First-principles data

the surface reaction CH<sub>3</sub>F(ads) → CH<sub>3</sub>(ads) + F(ads) on C49-TiSi<sub>2</sub>(021) with Si termination (lattice parameters a < c < b) was studied in rev-vdW-DF2 (remark: not checked against measurements), where its reaction energy E<sub>rxn</sub>, non-interacting separate adsorbates equals -2.49 eV.

Within scalar-relativistic r2SCAN, a two-atom system of uncharged N and La in free space (ΔE = E<sub>pair</sub> − ΣE_atom, lowest electronic state identified) (remark: not checked against measurements) is found to have an interatomic potential at 0.2 Å of 7222.9 eV, an interatomic potential at 0.25 Å of 4440.9 eV, an interatomic potential at 0.3 Å of 2925.7 eV, an interatomic potential at 0.35 Å of 2034.4 eV, an interatomic potential at 0.4 Å of 1456.0 eV and an interatomic potential at 0.45 Å of 1055.4 eV.

the oxidation of the Si-Si bond in the SiGe cluster model Si(GeH<sub>3</sub>)(SiH<sub>3</sub>)(OH)-SiH<sub>3</sub> by aqueous H<sub>2</sub>O<sub>2</sub> (3 additional explicit water molecules, 1 M etchant, stepwise oxidation) was studied in PBE0-D3(BJ)/SMD//B3LYP-D4 (remark: this method missed its lab check), where its reactant-complex free energy at 25 °C, referenced to the free reactants equals 13.5 kJ/mol, its ΔG(INT) vs. separated reactants (adduct, 25 °C) equals 73.1 kJ/mol, its Gibbs free energy change from the free reactants to the second transition state (Si–O bond forms as the Si–Si and O–O bonds break, with 2 hydrogen transfers) at 25 °C equals 91.1 kJ/mol and its G<sub>rel</sub> of the product complex (25 °C, reference: infinitely separated reactants) equals -478.0 kJ/mol.

A Ga atom (bonded to 4 O; 3.39 Å from the defect) at interstitial H (charge +1; as a hydroxyl; nearest metals Ga at 2.4 Å, Ga at 2.6 Å, Ga at 2.6 Å, Ga at 2.8 Å and Ga at 3.4 Å) in non-crystalline Ga-Zn oxide of metal composition Ga:Zn = 5:1 was studied in r2SCAN meta-GGA (remark: not checked against measurements; a learned potential made the glass; includes a lasting rearrangement of the glass; without the cell's charged background, about 0.2 eV higher per unit of positive charge; with the core hole its sign may differ), where its initial-state chemical shift of the Ga 1s binding energy from its mean in the defect-free film equals -0.39 eV and its initial-state ΔBE(Ga 1s) vs. the same atom without the defect equals -0.04 eV.

One impact of a neutral 50 eV Ar atom on Cl-passivated 2×1 Si(100) surface with each dimer atom capped by a single Cl (incident along the normal, on a line that passes 0.51 Å from Cl 1.9 Å above the top and 0.27 Å from Si at the top, slab at 0 K) was studied in r2SCAN+rVV10 on r2SCAN geometries (remark: not checked against measurements; one trajectory, not a mean), where its residual energy change ΔE (relaxed slab and departed species at rest minus unperturbed slab and free projectile) equals 6.34 eV.

Within PBEsol (partly with r2SCAN force constants) + T-matrix and Boltzmann transport, substitutional Sb on the B site (Sb<sub>B</sub>) in c-boron phosphide (1 × 10²⁰ cm⁻³ defects in the +1 charge state, 1 unpaired electron each, excluding scattering by free carriers) (remark: the same calculation in r2SCAN missed its lab check on dopants that give free carriers; leaves out scattering by the defect's spin or reorientation; from a small supercell, whose images affect the defect strongly) is found to have a κ<sub>lat</sub> at room temperature with the defects modeled as pure mass disorder of 138 W m⁻¹ K⁻¹ and a phonon thermal conductivity at room temperature with defect-induced force-constant changes but no mass difference of 194 W m⁻¹ K⁻¹.

The band of the symmetric Ru-O stretch of O bonded to three Ru (mixed with the motion of the slab's own bonds; 4 modes per cell) on Ru(0001), with a quarter layer of O in hcp hollows (2×2) (1.0 nm² supercell) was studied in rev-vdW-DF2 (remark: such values missed their lab check in r2SCAN+rVV10), where its intensity-weighted ⟨ν̃_harm⟩ equals 522 1/cm.

Within ωB97M-V/C-PCM//B3LYP-D4, acid hydrolysis of the Si–N bond in the silicon nitride cluster model Si(NH<sub>2</sub>)<sub>2</sub>F-NHSiH<sub>3</sub> by H<sub>3</sub>O⁺ in aqueous solution (explicit solvation by 6 further H2O, 1 mol dm⁻³ etchant, by an associative mechanism) (remark: this method missed its lab check; probably overstates the barrier, as another protonated group would leave first; ωB97M-V's Si-N barriers are far below those from measured etch rates) is found to have a ΔG‡ at 25 °C (maximum rise in G from the reactants or any prior minimum) of 45.7 kJ/mol and a log10 of the pseudo-first-order Eyring rate constant per bond in s⁻¹ at 25 °C and 1 mol/L etchant of 4.8.

Within r2SCAN+rVV10, the band of the bend of OH bonded to Ge (the higher in wavenumber of 2 such; one mode per cell) at the reacting site after the step O-H* + HfCl4 → O-HfCl3* + HCl on 2×1-reconstructed (100) face of germanium with each row consisting of identically oriented OH–Ge–Ge–H dimers (1.3 nm² supercell) (remark: the product may have lower forms) is found to have a harmonic wavenumber of 980 1/cm and a harmonic freq. (deuterated, H → D) of 723 1/cm.

Within r2SCAN-D4//ωB97X-D3(BJ), gaseous RuFCl2⁻ (quintet, anion of: dichlorofluororuthenium) is found to have a triplet–quintet electronic energy gap, E(triplet) − E(quintet) of 0.43 eV.

The band of the Al-O stretch of O bonded to two Al and Hf (mixed with the skeletal bend at Al bonded to six O; one mode per cell) at the reacting site after the step HfCl4 → HfCl3* + Cl* on clean α-Al<sub>2</sub>O<sub>3</sub>(0001) surface (1.4 nm² supercell) was studied in rev-vdW-DF2 (remark: not checked against measurements; the product may have lower forms; less sure, as it couples to atoms that were held), where its absolute IR intensity A per cell (E-field perpendicular to the surface) equals 57 km/mol.

Within ωB97X-D3(BJ), gaseous Ru(cod)(CO)3⁻ (doublet, rearranged, anion of: tricarbonyl(1,5-cyclooctadiene)ruthenium) is found to have a zero point energy (ZPE) of 5.616 eV.

Within transition-state theory on HSE06-D3(BJ)//r2SCAN+rVV10, the reaction [C6H6N]* + Ru(tmm)(CO)3 → [C6H6N]Ru(tmm)(CO)2* + CO (Ru(tmm)(CO)3 = tricarbonyl(trimethylenemethane)ruthenium) at a full inhibitor layer of aniline (bound by aniline + OH* → C6H6N* + H2O; 4.2 per nm²), less one molecule per cell, on amorphous HfO<sub>2</sub> film surface with an areal OH density of 6.7/nm² (10 Pa gas pressure, 1.19 nm² cell) (remark: not checked against measurements; from a constrained structure, not a true saddle; one patch of a glass that a learned potential made; with estimated vibrations) is found to have a common logarithm of the net per-site reaction rate in s⁻¹ at 150 °C, competition from other reactions ignored of -24.5, a common logarithm of the net per-site reaction rate in s⁻¹ at 250 °C, competition from other reactions ignored of -19.9 and a common logarithm of the net per-site reaction rate in s⁻¹ at 350 °C, competition from other reactions ignored of -16.8.

A free-standing 1.27 nm diameter [111] nanowire of NiAl (space group Pm-3m) (54 atoms per repeat, as Al27Ni27, 300 K, current along the wire) was studied in r2SCAN meta-GGA (remark: not checked against measurements), where its Sharvin conductance at a Fermi-level offset of -0.2 eV equals 11.5 G₀, its Sharvin conductance at a Fermi-level offset of -0.1 eV equals 11.2 G₀, its Sharvin conductance at a Fermi-level offset of +0.1 eV equals 15.2 G₀ and its Sharvin conductance at a Fermi-level offset of +0.2 eV equals 14.9 G₀.

Within PBE0-D3(BJ)//ωB97X-D3(BJ), gaseous Mo((CH3)3CNH)Cl3 (remark: the singlet is spin-contaminated, so the true gap may be twice this) is found to have a S–T gap (E<sub>singlet</sub> − E<sub>triplet</sub>) of 29.7 kJ/mol.

ScIr3Si7 (space group R-3c) was studied in r2SCAN meta-GGA, where its hexagonal lattice constant a equals 7.523 Å and its cell dimension c referred to hexagonal axes equals 19.904 Å.

Within HSE06 on r2SCAN geometries, an O atom (bonded to 4 In; 3.99 Å from the defect) at interstitial H (charge +1; as a hydroxyl; nearest metals In at 2.5 Å, In at 2.8 Å, In at 2.9 Å, In at 3.1 Å and In at 3.1 Å) in In-Ga-Zn oxide (amorphous, 3:1:1 metal atomic ratio) (remark: such values missed their lab check; a learned potential made the glass) is found to have a ¹⁷O NMR quadrupolar coupling parameter C_Q of 2.18 MHz.

Within HSE06 on r2SCAN geometries, an In atom (bonded to 5 O at 2.06 to 2.29 Å) in non-crystalline In-Zn oxide of metal composition In:Zn = 1:3 (pristine, quenched model 3) (remark: such values missed their lab check, which had only other elements; a learned potential made the glass) is found to have a ¹¹⁵In NQCC (C_Q) of -207 MHz.

Within r2SCAN+rVV10//rev-vdW-DF2, CH<sub>3</sub>N(C)CH<sub>2</sub>(a) → CH<sub>3</sub>NC(a) + CH<sub>2</sub>(a) on the iridium (111) surface (remark: not checked against measurements) is found to have a reaction energy E<sub>rxn</sub>, non-interacting separate adsorbates of 0.16 eV.

The (102) face of MoSi<sub>2</sub> (molybdenum disilicide) (space group I4/mmm, #139) (outer planes as cut: Mo/Si/Si/Mo at depths of 0.0/0.4/0.8/1.2 Å, axes: 3.2 × 3.2 × 7.9 Å) was studied in RPBE//rev-vdW-DF2 (remark: not checked against measurements), where its γ<sub>surf</sub> (at mid-range chemical potentials) equals 2.67 J/m².

Within binary-encounter-Bethe (BEB) theory on Hartree-Fock orbitals with an ωB97M-V threshold, gaseous PbF3 (name: lead trifluoride) (remark: not checked against measurements; too low, as an outer core shell is left out) is found to have an electron-impact total ionization cross section (TICS) at 100 eV of 5.82 Å², an electron-impact total ionization cross section (TICS) at 200 eV of 5.27 Å², an electron-impact total ionization cross section (TICS) at 500 eV of 3.45 Å² and an electron-impact total ionization cross section (TICS) at 1000 eV of 2.19 Å².

A Zn atom (bonded to 5 O at 1.99 to 2.25 Å) in non-crystalline In-Zn oxide of metal composition In:Zn = 5:1 (pristine, quenched model 2) was studied in r2SCAN meta-GGA (remark: such values missed their lab check; a learned potential made the glass), where its C_Q (e²qQ/h) of ⁶⁷Zn equals 21.4 MHz and its asymmetry parameter η of the electric field gradient tensor equals 0.79.

interstitial O at the Σ11 (113)[1-10] symmetric tilt grain boundary in L12 Al3Sc (one solute atom per 1.11 nm²) was studied in r2SCAN meta-GGA (remark: not checked against measurements), where its free-surface minus interface segregation energy per solute atom (Rice-Wang, negative = embrittling), with the most stable site on either fracture surface equals -0.36 eV, its areal change in separation energy caused by the solute, for the most favorable site on either fracture surface equals -0.05 J/m² and its FS segregation energy of the solute from an interstitial site in bulk Al<sub>3</sub>Sc, minimum-energy site on either fracture surface (negative = bound) equals -1.49 eV.

the gas-phase dissociative ionization e⁻ + InMe(NMe2) → In(NMe2) + CH3⁺ + 2 e⁻ was studied in CCSD(T)//ωB97X-D3(BJ) (remark: not checked against measurements), where its thermodynamic threshold (T = 0 K) equals 10.56 eV.

The reaction [CHO2]* + Hf(NMe2)4 → NMe2* + [CHO2]Hf(NMe2)3 (Hf(NMe2)4 = tetrakis(dimethylamido)hafnium) at a full inhibitor layer of HCOOH (bound by HCOOH + OH* → CHO2* + H2O; 4.1 per nm²), less one molecule per cell, on amorphous SiO<sub>2</sub> film surface with an areal OH density of 4.1/nm² (10 Pa gas pressure, 1.45 nm² cell) was studied in transition-state theory on rev-vdW-DF2//r2SCAN+rVV10 (remark: not checked against measurements; a higher saddle may lie on the way; one patch of a glass that a learned potential made; the slab has a lower form; with estimated vibrations), where its log10 of the first-order rate constant for reaction of the adsorbed species, in s⁻¹, at 250 °C equals 3.7.

Within transition-state theory on r2SCAN+rVV10, the reaction Si-O + NH3 → Si-NH2 + H-O of one molecule with one Si-O bond in organosilicate glass (SiCOH) with 25% of its bridges as Si-CH<sub>2</sub>-Si (Si<sub>32</sub>C<sub>16</sub>O<sub>48</sub>H<sub>32</sub> model) (breaking one 1.62 Å bond, chosen for its low saddle-point energy, between an attacked Si with 4 O ligands and a leaving O linking 2 Si at an angle of 162°) (remark: not checked against measurements; the glass is a bond-switching model; may be several orders of magnitude too high; no tunnelling or back reaction) is found to have an intrinsic rate constant at 25 °C with the molecule in place at the bond (log10 of the value in s⁻¹) of -9.8 and a lg r at 25 °C (reaction frequency r per bond in s⁻¹, gas uptake equilibrated at 1 bar) of -14.1.

the aqueous equilibrium [Si(H3SiO4)2(OH)2] ⇌ [Si(H2SiO4)(H3SiO4)(OH)2]⁻ + H⁺ (ligand, in any protonation state: silicate) was studied in PBE0-D3(BJ)/SMD//B3LYP-D4 with no outer waters and a literature proton hydration energy (remark: the same calculation in ωB97M-V/SMD missed its lab check; the method's mean absolute error on like measurements is 4.1 log units), where its acid ionization constant (pK_a) at 25 °C equals 8.5.

Within rev-vdW-DF2 on r2SCAN+rVV10 geometries, one Ni atom on substrate-free monolayer 1H-MoSe<sub>2</sub> with one vacant Mo site (remark: not checked against measurements; leaving the opening costs more) is found to have a trans-sheet penetration energy barrier measured from the as-landed position of 0.16 eV.

Within HSE06 hybrid DFT, a vacancy–Ge defect pair (V<sub>Ga</sub>–Ge<sub>Ga</sub>) in GaN (gallium(III) nitride) (charge +1, spin 3/2, about C1 symmetry, nucleus: N with 3 Ga at 1.93 to 1.94 Å, with the most spin) (remark: the ground state is unsure) is found to have a ¹⁴N isotropic hyperfine coupling constant of 11.6 MHz, an axial part b of the ¹⁴N hyperfine interaction (A∥ = a<sub>iso</sub> + 2b) of 13.0 MHz, a ¹⁴N quadrupole coupling constant e²qQ/h of 4.41 MHz, a η<sub>Q</sub> of 0.03, an atomic spin population (Voronoi partitioning) of 0.870 electrons and a s-orbital spin population in the atom's PAW sphere of 0.023 electrons.

Within r2SCAN + transition-state theory with r2SCAN vibrations, the Si vacancy on Nb/Si-terminated C40 NbSi2(11-20) (ideal cut, lowest-energy termination) (remark: this method missed its lab check on pure metals' adatoms; its lowest form is Si vacancy plus Si on Nb's site plus Nb on Si's site; a lower path may exist; this ideal face wouldn't be stable in equilibrium) is found to have a log10 of the defect diffusion coefficient in cm²/s at 300 °C perpendicular to [001] of -15.4, a lg(δD) for surface mass transport, δD in cm³/s, T = 100 °C, across [001], stoichiometric crystal of -45.5, a lg(δD) for surface mass transport, δD in cm³/s, T = 300 °C, across [001], stoichiometric crystal of -32.7 and a lg(δD) for surface mass transport, δD in cm³/s, T = 400 °C, across [001], stoichiometric crystal of -29.1.

Within r2SCAN with HSE06 band edges + a polaron self-interaction correction, P on Si's site in ZrSiO4 (space group I41/amd) (remark: a charge may not be stable; such peaks were too low in GaN; this method missed its lab check on levels) is found to have a vertical emission energy for radiative hole capture by the 0 state of 4.71 eV.

a twofold-coordinated N with a dangling bond (bonded to two Si) near the Si<sub>2</sub>N<sub>2</sub>O/Si(001) interface (3.2 Å deep in a-Si<sub>2</sub>N<sub>2</sub>O, measured from interface 2) was studied in HSE06 hybrid DFT (remark: one site in one model; one charge is only metastable; this method missed its lab check), where its E<sub>t</sub> − E<sub>v</sub> (+1/0), Si equals -1.02 eV and its E<sub>t</sub> − E<sub>v</sub> (0/-1), Si equals -0.11 eV.